[r2SCAN] CoSi (cobalt monosilicide) in No. 198, V_Co–S complex, S with 3 Co and 5 Si neighbors, including Co vacancy formation, chemical potentials from gaseous S₂ for S and the pure element for Co (remark: not checked against measurements): solution energy (without zero-point energy) = 4.50 eV, solution energy (with zero-point energy) = 4.53 eV
[optB86b-vdW on r²SCAN geometries] ZrN (zirconium mononitride) in No. 225, Rh-on-Zr substitution (RhZr) (remark: not checked against measurements): solution energy (against bulk Rh and bulk Zr) = 4.64 eV
[r²SCAN+rVV10] amorphous HfAl₂O₅ network, one Ar atom, at the minimum-energy site of one simulation cell, centre 2.11 Å from the closest atom of the guest-free glass, closest contact Ar···O = 2.59 Å (remark: not checked against measurements; a learned potential made the glass; bonds of the glass change): solution energy (from the free gas, negative if bound) = 1.83 eV, zero-point correction to the solution energy = 0.04 eV
[r2SCAN] Ti₅Si₃ (pentatitanium trisilicide) in No. 193, Ir-on-Si substitution (IrSi), rich limits from the elemental reference phases or the onset of spontaneous vacancy formation, neglecting secondary compound phases (remark: not checked against measurements): solution energy (Ti-rich, Ir from bulk Ir) = -1.41 eV, solution energy (Si-rich, Ir from bulk Ir) = 0.77 eV
[PBEsol on rescaled r²SCAN geometries] NbSi2 in P6222, O trapped at a vacancy of Nb, O next to 3 Si, including the vacancy's formation, O taken from O2 gas, removed Nb referred to the pure element (remark: not checked against measurements): solution energy (without zero-point energy) = 1.88 eV, solution energy (with zero-point energy from r2SCAN) = 1.91 eV
[RPBE on r²SCAN geometries] Ti₃SiC₂ (titanium silicocarbide) in No. 194, Na in an interstitial position (Naᵢ) (remark: not checked against measurements; it pushes an atom of Si off its site): solution energy (against bulk Na) = 3.76 eV
[r2SCAN] RhSi in Pnma, Y on Rh's site (remark: not checked against measurements; may not be converged with the cell's size): solution energy (against bulk Y and bulk Rh) = 2.77 eV
[RPBE on r²SCAN geometries] V₂N (divanadium nitride) in No. 162, Ir-on-N substitution (Ir_{N}), most favorable crystallographically distinct site, rich conditions limited only by the pure elements or spontaneous vacancies, no other intermetallics or compounds included (remark: not checked against measurements): solution energy (V-rich, Ir from bulk Ir) = 2.97 eV, solution energy (N-rich, Ir from bulk Ir) = 5.51 eV
[r²SCAN+rVV10 on r²SCAN geometries] added Ru atom in a-SnO₂, q = 0, average of the lowest-energy sites of the cells (remark: not checked against measurements; a learned potential made the glass; charge or spin leaves the guest in some cells): solution energy (against bulk Ru) = 0.14 eV, solution energy (against a free Ru atom) = -6.53 eV
[HSE06 on r²SCAN geometries] added Mo atom in a-GeS₂, charge state +2, E_F at midgap, averaged over the lowest-energy site of each cell (remark: not checked against measurements; a learned potential made the glass; the guest binds to a flaw of the glass in some cells; an electronic state is unsure): solution energy (against a free Mo atom) = -4.03 eV
[r²SCAN on r²SCAN+rVV10 geometries] amorphous Hf₂Si₂O₅N₂ network, one H2 molecule, at the minimum-energy site of one simulation cell, centre 2.54 Å from the closest atom of the guest-free glass, closest contact H···N = 2.41 Å (remark: not checked against measurements; a learned potential made the glass): solution energy (from the free gas, negative if bound) = 0.00 eV
[PBEsol on r²SCAN geometries] RhAl (rhodium aluminide) in No. 221, Sb-on-Al substitution (SbAl) (remark: not checked against measurements): solution energy (against bulk Sb and bulk Al) = 3.08 eV
[r²SCAN+rVV10 on r²SCAN geometries] an extra Sb atom in amorphous AlN, charge +1, Fermi level at mid-gap, mean over cells' lowest sites (remark: not checked against measurements; a learned potential made the glass; the glass settled further in some cells): solution energy (against bulk Sb) = 2.34 eV, solution energy (against a free Sb atom) = -0.46 eV
[r²SCAN+rVV10 on rescaled r²SCAN geometries] TiSi₂ (titanium disilicide) in No. 63, V_Si–N complex, lowest-energy Si site, N coordinated by 3 Si and 2 Ti, vacancy formation energy included, N from NH₃ with H₂ released, Si referenced to the pure element (remark: not checked against measurements): solution energy (without zero-point energy) = 2.23 eV, solution energy (with zero-point energy from r2SCAN) = 1.81 eV
[PBEsol on rescaled r²SCAN geometries] Ta (tantalum metal) in No. 229, S in an interstitial position (Sᵢ), ground-state configuration, S adjacent to 6 Ta, S₂ gas as the S reservoir (remark: not checked against measurements): solution energy (without zero-point energy) = -0.97 eV, solution energy (with zero-point energy from r2SCAN) = -0.91 eV
[RPBE on rescaled r²SCAN geometries] TaN (tantalum mononitride) in No. 189, V_Ta–I complex, lowest-energy Ta site, I coordinated by 3 N and 1 Ta, vacancy formation energy included, I referenced to I2 gas and Ta to the pure element (remark: not checked against measurements): solution energy (without zero-point energy) = 7.90 eV, solution energy (with zero-point energy from r2SCAN) = 7.92 eV
[PBEsol on rescaled RPBE geometries] Co in P63/mmc, F trapped at a vacancy, ferromagnetic, F next to 9 Co, including the vacancy's formation, F taken from F2 gas (remark: not checked against measurements): solution energy (without zero-point energy) = 0.93 eV, solution energy (with zero-point energy from RPBE) = 0.93 eV
[r²SCAN+rVV10 on r²SCAN geometries] an extra Mo atom in amorphous Al2SiO5, charge +3, Fermi level at mid-gap, mean over cells' lowest sites (remark: not checked against measurements; a learned potential made the glass): solution energy (against bulk Mo) = 3.34 eV, solution energy (against a free Mo atom) = -2.65 eV
[optB86b-vdW on r²SCAN geometries] Ta₅N₆ in No. 193, Cd in an interstitial position (Cdᵢ) (remark: not checked against measurements): solution energy (against bulk Cd) = 4.28 eV
[RPBE on r²SCAN geometries] Mo₃Al in No. 223, Ru-on-Mo substitution (RuMo) (remark: not checked against measurements): solution energy (against bulk Ru and bulk Mo) = 0.13 eV
[PBEsol on r²SCAN geometries] Ni₂Si (dinickel silicide) in No. 62, Ti-on-Ni substitution (TiNi), most favorable crystallographically distinct site, rich conditions limited only by the pure elements or spontaneous vacancies, no other intermetallics or compounds included (remark: not checked against measurements): solution energy (Ni-rich, Ti from bulk Ti) = 0.35 eV, solution energy (Si-rich, Ti from bulk Ti) = -0.58 eV
[PBEsol on r²SCAN geometries] HfB₂ (hafnium diboride) in No. 191, Si-on-Hf substitution (SiHf), rich limits from the elemental reference phases or the onset of spontaneous vacancy formation, neglecting secondary compound phases (remark: not checked against measurements; may not be converged with the cell's size): solution energy (Hf-rich, Si from bulk Si) = 6.10 eV, solution energy (B-rich, Si from bulk Si) = 2.86 eV
[r2SCAN] TaSi2 in P6222, Pd on Ta's site, rich limits set by the pure elements or spontaneous vacancies, ignoring other compounds (remark: not checked against measurements): solution energy (Ta-rich, Pd from bulk Pd) = 2.15 eV, solution energy (Si-rich, Pd from bulk Pd) = 0.77 eV
[PBEsol on rescaled r²SCAN geometries] RuO2 in P42/mnm, C trapped at a vacancy of O, C next to 3 Ru, including the vacancy's formation, C taken from CH4 with release of H2, removed O referred to the pure element (remark: not checked against measurements; run without spin, though r2SCAN would give the crystal moments): solution energy (without zero-point energy) = 5.16 eV, solution energy (with zero-point energy from r2SCAN) = 4.61 eV
[RPBE on r²SCAN geometries] RuAl (ruthenium aluminide) in No. 221, Os-on-Ru substitution (OsRu) (remark: not checked against measurements): solution energy (against bulk Os and bulk Ru) = 0.55 eV
[PBEsol on r²SCAN geometries] added Ir atom in a-AlN, q = 0, average of the lowest-energy sites of the cells (remark: not checked against measurements; a learned potential made the glass): solution energy (against bulk Ir) = 2.30 eV, solution energy (against a free Ir atom) = -6.07 eV
[PBEsol on r²SCAN geometries] Mo3Si in Pm-3n, interstitial Mn (remark: not checked against measurements): solution energy (against bulk Mn) = 5.00 eV
[r2SCAN] an extra Co atom in amorphous Y2Si2O7, charge +3, Fermi level at mid-gap, mean over cells' lowest sites (remark: not checked against measurements; a learned potential made the glass): solution energy (against bulk Co) = 3.33 eV, solution energy (against a free Co atom) = -1.29 eV
[r²SCAN+rVV10] amorphous LaAlO3, one Ne atom, at one cell's lowest site, centred 2.54 Å from the nearest atom of the undisturbed glass, closest contact Ne to O 2.65 Å (remark: not checked against measurements; a learned potential made the glass): solution energy (from the free gas, negative if bound) = 0.11 eV, zero-point correction to the solution energy = 0.03 eV
[PBEsol on r²SCAN geometries] Ta₄N₅ in No. 87, Ni-on-Ta substitution (NiTa), rich limits from the elemental reference phases or the onset of spontaneous vacancy formation, neglecting secondary compound phases (remark: not checked against measurements): solution energy (Ta-rich, Ni from bulk Ni) = 3.61 eV, solution energy (N-rich, Ni from bulk Ni) = 0.78 eV
[r2SCAN] IrSi in Pnma, Hf on Si's site, rich limits set by the pure elements or spontaneous vacancies, ignoring other compounds (remark: not checked against measurements): solution energy (Ir-rich, Hf from bulk Hf) = -0.86 eV, solution energy (Si-rich, Hf from bulk Hf) = 0.60 eV
[r2SCAN] interstitial Mo in organosilicate glass (SiCOH) with CH₂ making up a quarter of the inter-silicon bridges, q = 0, average of the lowest-energy sites of the cells (remark: not checked against measurements; the glass is a bond-switching model): solution energy (against a free Mo atom) = -1.12 eV